First-principles data

Calculations on Cl substituting for Se (site 4 of 4) in SnPbGe2Se4 (Pm) (under +2.25% of biaxial strain in the (001) plane (on the ordered crystal's own axes), 6.25% Cl) with rVV10 yield a length of lattice vector a of 4.625 Å, a lattice parameter b of 4.242 Å, a cell parameter along the c axis of 11.41 Å, a ⟨dNN⟩ (dopant site, 3-fold coordination) of 2.946 Å and an atomic volume change ΔΩ/Ω0 of -0.761 %. With PBEsol, we obtain for ordered Hf0.5Zr0.5S2 (P2_1/c) a length of lattice vector a of 6.753 Å, a lattice parameter b of 6.259 Å, a cell parameter along the c axis of 6.751 Å, a density ρ of 5.098 g/cc, a ⟨dNN⟩ of 2.502 Å and a lattice angle β of the conventional cell of 114.7 °. Experimentally, PbSnS2 (teallite, Pnma) has a density of 6.36 g/cm³ (measured specific gravity). Calculations on PbSnS2 (P2_1/m) with rev-vdW-DF2 yield a length of lattice vector a of 4.248 Å, a lattice parameter b of 4.130 Å, a cell parameter along the c axis of 11.79 Å, a density ρ of 6.316 g/cc, a ⟨dNN⟩ of 2.731 Å and a lattice angle β of the conventional cell of 97.63 °. With PBE, we obtain for O at the N position (O_N) (next to 3 Al and 1 Sc) in ordered Sc0.5Al0.5N (P3m1) (1 in every 18 substituted) a length of lattice vector a of 3.329 Å, a cell parameter along the c axis of 5.269 Å, a ⟨dNN⟩ (dopant site, 4-fold coordination) of 2.104 Å and an atomic volume change ΔΩ/Ω0 of 0.506 %. Calculations on C at the N position (C_N) (site 1 of 2) in β-trisilicon tetranitride (1 in every 16 substituted) with PBE yield a length of lattice vector a of 7.747 Å, a cell parameter along the c axis of 2.929 Å, a ⟨dNN⟩ (dopant site, 3-fold coordination) of 1.827 Å and an atomic volume change ΔΩ/Ω0 of 1.423 %. With PBE, we obtain for W2GeSi3 (Amm2) a length of lattice vector a of 4.607 Å, a lattice parameter b of 4.611 Å, a cell parameter along the c axis of 7.971 Å, a density ρ of 10.29 g/cc, a ⟨dNN⟩ of 2.627 Å and a shortest nearest-neighbor distance of 2.605 Å. Calculations on an atomically thin sheet of Nb2CS2 with PBEsol yield a length of lattice vector a of 3.240 Å and a height difference Δz between the highest and lowest atoms of 5.641 Å. Calculations on tetraindium tritelluride (R-3m) with PBEsol yield a length of lattice vector a of 4.299 Å, a cell parameter along the c axis of 38.72 Å, a density ρ of 6.770 g/cc, a ⟨dNN⟩ of 3.049 Å and a shortest nearest-neighbor distance of 3.031 Å. Calculations on ordered W0.8Mo0.2 (C2/m) with PBEsol yield a length of lattice vector a of 12.99 Å, a lattice parameter b of 4.451 Å, a cell parameter along the c axis of 2.726 Å, a density ρ of 17.69 g/cc, a ⟨dNN⟩ of 2.724 Å and a lattice angle β of the conventional cell of 98.02 °. Calculations on RhIrO4 (Cmmm) with PBE yield a length of lattice vector a of 6.388 Å, a lattice parameter b of 6.445 Å, a cell parameter along the c axis of 3.152 Å, a density ρ of 9.192 g/cc, a ⟨dNN⟩ of 1.972 Å and a shortest nearest-neighbor distance of 1.952 Å. With PBEsol, we obtain for Fe substituting for Co (site 1 of 4) in CoPd (P3m1) (6.25% Fe) a length of lattice vector a of 2.646 Å, a cell parameter along the c axis of 16.80 Å, a ⟨dNN⟩ (dopant site, 12-fold coordination) of 2.627 Å and an atomic volume change ΔΩ/Ω0 of 0.178 %. Calculations on ordered Mg0.25Zn0.75S (P3m1) with PBEsol yield a length of lattice vector a of 3.832 Å, a cell parameter along the c axis of 12.60 Å, a density ρ of 3.614 g/cc, a ⟨dNN⟩ of 2.334 Å and a shortest nearest-neighbor distance of 2.318 Å. With PBE, we obtain for Si at the As position (Si_As) (4-fold site) in YCuAs2 (P4/nmm) (1 in every 16 substituted) a length of lattice vector a of 3.929 Å, a cell parameter along the c axis of 9.797 Å, a ⟨dNN⟩ (dopant site, 4-fold coordination) of 2.403 Å and an atomic volume change ΔΩ/Ω0 of -0.261 %. With PBEsol, we obtain for F at the O position (F_O) (site 1 of 4) in ordered Ba0.5Sr0.5TiO3 (Amm2) (1 in every 18 substituted) a length of lattice vector a of 3.932 Å, a lattice parameter b of 7.971 Å, a cell parameter along the c axis of 7.877 Å, a ⟨dNN⟩ (dopant site, 2-fold coordination) of 2.167 Å and an atomic volume change ΔΩ/Ω0 of 0.241 %. As measured, GaP (F-43m) has a = 5.451 Å (cubic, 300 K) and a density of 4.129 g/cm³ (zinc-blende, X-ray density from lattice constant). Calculations on zinc-blende GaP (F-43m) with PBEsol yield a length of lattice vector a of 5.436 Å, a density ρ of 4.164 g/cc, a ⟨dNN⟩ of 2.354 Å and an average distance from Ga to its 4 nearest neighbors of 2.354 Å. With PBEsol, we obtain for Hf4Nb2C3N3 (Pm) a length of lattice vector a of 5.539 Å, a lattice parameter b of 3.189 Å and a cell parameter along the c axis of 7.761 Å. With LDA, we obtain for AlGaAsSb (Pm) a length of lattice vector a of 7.177 Å, a lattice parameter b of 4.151 Å and a cell parameter along the c axis of 7.191 Å. With PBEsol, we obtain for Co3NiGeSi3 (R3) a length of lattice vector a of 6.271 Å and a cell parameter along the c axis of 7.756 Å. With r2SCAN, we obtain for O at the C position (O_C) (next to 6 Ta) in Ta3Hf2C5 (I4/mmm) (O doping level: 20%) a length of lattice vector a of 3.202 Å, a cell parameter along the c axis of 22.72 Å, a ⟨dNN⟩ (dopant site, 6-fold coordination) of 2.300 Å and an atomic volume change ΔΩ/Ω0 of 0.243 %. Calculations on Ga2AlP3 (I-4m2) with r2SCAN yield a length of lattice vector a of 3.863 Å, a cell parameter along the c axis of 16.38 Å, a density ρ of 3.525 g/cc, a ⟨dNN⟩ of 2.364 Å and an average distance from P to its 4 nearest neighbors of 2.365 Å. With PBEsol, we obtain for In3Ga2AlP6 (P3m1) a length of lattice vector a of 4.004 Å and a cell parameter along the c axis of 19.66 Å. Calculations on a (110)-oriented film of gallium(III) antimonide (slab thickness of about 11 Å) with PBE yield a length of lattice vector a of 4.392 Å, a lattice parameter b of 6.211 Å, a ⟨dNN⟩ of 2.677 Å and a height difference Δz between the highest and lowest atoms of 9.319 Å. Calculations on Sn at the In position (Sn_In) in ordered InSb0.75As0.25 (P-43m) (Sn doping level: 12.5%) with r2SCAN yield a length of lattice vector a of 6.485 Å, a ⟨dNN⟩ (dopant site, 4-fold coordination) of 2.837 Å and an atomic volume change ΔΩ/Ω0 of 1.650 %. With PBEsol, we obtain for a (110)-oriented film of BeSnP2 (slab thickness of about 10 Å, surface indexed in the ordered cell) a length of lattice vector a of 7.598 Å, a lattice parameter b of 10.82 Å, a ⟨dNN⟩ of 2.232 Å and a height difference Δz between the highest and lowest atoms of 8.139 Å.